Computed values

α-cristobalite SiO2(101) with 4.9 single silanols per nm², reaction O-WCl4* + N2H4 → O-WCl3(NHNH2)* + HCl (co-reactant's ligand exchange; following O-H* + WCl5 → O-WCl4* + HCl; the grafted W is bonded to one O and one OH of the surface), 1.63 nm² cell by transition-state theory on r2SCAN+rVV10 (remark: this method missed its lab check on barriers; the products lie above the transition state; the saddle may be that of another motion) -> lg(k/s⁻¹), adsorbed state → TS, at 100 °C -3.3, lg(k/s⁻¹), adsorbed state → TS, at 200 °C 0.1, lg(k/s⁻¹), adsorbed state → TS, at 300 °C 2.4, lg(k/s⁻¹), adsorbed state → TS, at 400 °C 4.0
Ge(100)-(2×1) slab fully I-capped at the dimers, one I per dimer atom, etch step (*Ge)2(*GeI)GeI + H2O(g) + H2O(g) → (*Ge)2(*GeI)Ge(OH) + HI(g) + H2O(g) (H2O replacing I, with a second H2O as the proton's relay), 1.28 nm^2 surface supercell by RPBE//r2SCAN+rVV10 (remark: r2SCAN+rVV10 missed its lab check on barriers; the saddle covers only part of the step) -> activation energy Ea, referenced to the adsorbed state 0.73 eV, relative energy of the transition state, with the separated reactants as zero 1.41 eV, reverse activation energy from an intermediate 1.29 eV, effective barrier including desorption, defined as the largest rise from any state to a later state 1.41 eV
OSG (SiCOH) with one methyl group per Si atom (modeled as Si22C22O33H66), reaction Si-O + CH3OH → Si-OCH3 + H-O of one molecule with one Si-O bond, one bond chosen for a low TS, 1.63 Å long, coordination 3 O + 1 C at the attacked Si and 2 Si at the leaving O, angle at that O 132° by r2SCAN on r2SCAN+rVV10 geometries (remark: not checked against measurements; the glass is a bond-switching model) -> pre-reactive complex energy relative to the separated reactants (free molecule and empty glass) -0.24 eV
Si(100)-(2×1)-H phase with all dimers doubly occupied as H–Si–Si–H, band of the rock of CH3 bonded to C (mixed with the rock of CH2 bonded to two C; twist of CH2 bonded to two C; one mode per cell) at the reacting site after the step Si-H* + Ru(EtCp)(dmpd) → Si-Ru(EtCp)* + Hdmpd (dmpd = 2,4-dimethylpentadienyl), supercell cross-section 1.2 nm² by r2SCAN+rVV10 (remark: not checked against measurements; the product may have lower forms) -> IR band intensity per simulation cell (electric field along the surface normal) 0.1 km/mol
short-circuited TiN(111)/Hf0.5Zr0.5O2(001)/TiN(111) capacitor with a polar Pca2_1 film and Ti-terminated electrodes, 8 cation planes thick, ordered alloy, rock-salt TiN strained to fit the film, abrupt single-domain model, polarization counted from cubic fluorite, with W in place of all the outermost cations and 1 O added for each outermost cation at its top interface, polarized toward the top interface by PBEsol on r2SCAN+rVV10 geometries (remark: the same calculation in HSE06 missed its lab check; sensitive to spin) -> n-type Schottky barrier with polarisation pointing away from the interface 0.89 eV, electron barrier height for polarization directed toward the interface 2.03 eV, p-type Schottky barrier with polarisation pointing away from the interface 3.21 eV, p-type SBH (polarization into the interface) 2.07 eV
Ga dangling bond (backed by three N) with added SH near the interface of Al2O3 on Al0.25Ga0.75N(0001), 0.8 Å deep in Al0.25Ga0.75N, interface 1, Ga-face (0001) Al0.25Ga0.75N/Al2O3 by HSE06 hybrid DFT (remark: one site in one model; its depth differs with its charge) -> spin-only total magnetic moment of the supercell, charge state 0 0.00 μB
Au (Fm-3m), Ti migration by the vacancy mechanism, on Au's site, paired with a vacancy of Au by r2SCAN meta-GGA (remark: not checked against measurements; sensitive to the numerical settings) -> migration barrier in all three dimensions 1.02 eV, highest saddle-point energy for solute jumps, relative to the most stable solute–vacancy pair 1.02 eV
amorphous gallium-zinc oxide (2:1 Ga:Zn), O atom (neighbours Ga at 1.81 Å (which has 4 O), Ga at 1.91 Å (5 O), Zn at 1.93 Å (4 O); 3.1 Å from the defect) at interstitial H (charge -1; as H on metal; nearest metals Ga at 1.6 Å, Zn at 1.8 Å, Zn at 3.0 Å, Ga at 3.4 Å and Ga at 3.4 Å) by r2SCAN meta-GGA (remark: such values missed their lab check; a learned potential made the glass; usually not the lowest form at this charge) -> C_Q(¹⁷O) 5.56 MHz, electric field gradient asymmetry parameter 0.53
gas-phase ligand redistribution reaction SiH(CH3)2(N(CH3)2) + BH3 → SiH2(CH3)(N(CH3)2) + BH2CH3 by PBE0-D3(BJ)//ωB97X-D3(BJ) (remark: not checked against measurements) -> ΔH of reaction at 298 K -11.7 kJ mol⁻¹
monoclinic gallium oxide, Li–Zn complex (Li_Ga–Zn_Ga), charge 0, spin 1/2, on the Ga site with 4 O at a mean 1.84 Å and the Ga site with 4 O at a mean 1.84 Å, about C1 symmetry, nucleus: Ga with 6 O at 1.96 to 2.09 Å, 3.28 Å from the atom with the most spin by HSE06 hybrid DFT (remark: the sign means little, as η is near 1) -> ⁶⁹Ga quadrupole coupling constant -13.5 MHz, asymmetry parameter η 0.92
the reaction IrO(EtCp)* → IrO* + (EtCp)* on Ir(100) by optB88-vdW//rev-vdW-DF2 (remark: this method puts whole depositions too far uphill; an adsorbate's ring lies on the surface, and has nearly left its metal) -> reaction energy for separately adsorbed reactants and products -1.33 eV
the reaction 2 MoOCl4(g) + 2 SiH4(g) → MoSi2(s) + MoO2Cl2(g) + 3 Cl2(g) + 4 H2(g) by r2SCAN+rVV10//rev-vdW-DF2 (remark: this method missed its lab check, putting depositions too far uphill) -> ΔEel for the reaction 4.98 eV, thermodynamic driving force as ΔG of reaction at 200 °C, each gas at 1 bar 2.63 eV, thermodynamic driving force as ΔG of reaction at 300 °C, each gas at 1 bar 2.18 eV, thermodynamic driving force as ΔG of reaction at 400 °C, each gas at 1 bar 1.72 eV
hexagonal boron nitride, O–Si complex (O_N–Si_B), at the measured lattice, charge -1, spin 1/2, about C1 symmetry, nucleus: N with 3 B at 1.42 to 1.52 Å, 3.12 Å from the atom with the most spin by HSE06 hybrid DFT (remark: this charge is never the stable one) -> integrated p spin density inside the atomic PAW sphere 0.012 electrons
amorphous Ga-Zn oxide (Ga:Zn = 1:2), O atom (neighbours Ga at 1.82 Å (which has 4 O), Ga at 1.84 Å (4 O), Zn at 1.96 Å (3 O); 2.49 Å from the defect) at an O vacancy with one H 2.9 Å away (charge 0; as H on metal; the missing O was bonded to 1 Ga and 3 Zn; the metals nearest to the vacant site are Zn at 1.7 Å, Zn at 1.9 Å, Ga at 3.4 Å, Zn at 3.4 Å and Ga at 3.6 Å) by r2SCAN meta-GGA (remark: not checked against measurements; a learned potential made the glass; this form is never the stable one in HSE06) -> ¹⁷O isotropic hyperfine coupling constant -49.7 MHz, ¹⁷O HFC tensor principal value of least magnitude -44.5 MHz, intermediate-magnitude ¹⁷O A-tensor principal component -44.6 MHz, principal ¹⁷O hyperfine coupling constant of largest magnitude -60.0 MHz
the aqueous conversion of [WO(C6H4O2)2(OH)]⁻ (distorted octahedral, singlet, ligand bound by 4 phenolic O) to [WO2(C6H4O2)(C6H5O2)(H2O)]⁻ (octahedral, singlet, ligand bound by 3 phenolic O, protonated at phenolic O), balanced by liquid water; ligand, in any protonation state: catecholate by LC-ωPBE-D3(BJ)/SMD//B3LYP-D4 with no outer waters (remark: not checked against measurements) -> standard Gibbs energy change (ΔG°, 25 °C) 7.2 kJ mol⁻¹
amorphous In-Ga oxide (In:Ga = 3:1), O atom (of a hydroxyl; neighbours In at 2.20 Å (which has 5 O), In at 2.24 Å (6 O), In at 2.27 Å (6 O); H at 1.017 Å; 1.02 Å from the defect) at an O vacancy holding two H (charge +2; as one H on metal and a hydroxyl; the missing O was bonded to 4 In; nearest metals In at 2.2 Å, In at 2.2 Å, In at 2.2 Å, In at 2.7 Å and In at 3.8 Å) by HSE06 ΔSCF on r2SCAN geometries (remark: a learned potential made the glass; without the cell's charged background, about 0.2 eV higher per unit of positive charge) -> XPS chemical shift ΔEb of the O 1s level relative to its mean in the defect-free film 1.14 eV